| crystal | symmetry | functional | formation energy [eV per atom] | experiment |
|---|---|---|---|---|
| TaFeCoSi | F-43m | r2SCAN+rVV10 | -0.39 | - |
| CsRbH2Te2 | Pm | r²SCAN | -0.66 | - |
| CuS | F-43m | OFR2 | -0.28 | CuS (P63/mmc): formation enthalpy = -53.1 kJ/mol (298 K) |
| SrCd2TeO6 | R-3 | r2SCAN+D4 | -1.74 | - |